Formula; Symmetry; Method; Incompressibility [GPa]
Ba-Cd-Ag compound Ba₂Cd₃Ag; R3̄m; DFT-PBEsol; 37
In₃BP₄; P4̄m2; PET-OMAD-S (machine-learned potential); 78
magnesium cadmium mercury telluride (Mg₂CdHg₄Te₇); R3m; DFT-PBEsol; 40
HfZr2N; Immm; hybrid DFT (HSE06); 151
AlZnNO; Pca2₁; DFT-PBEsol; 170
cesium nickel bromide (Cs₂NiBr₅); I4mm; DFT (r2SCAN); 11
LaAg3Si2; Cmmm; PET-MAD-S 1.6 (machine-learned potential); 90
Li2Ca2Br5Cl; P1; hybrid DFT (HSE06); 21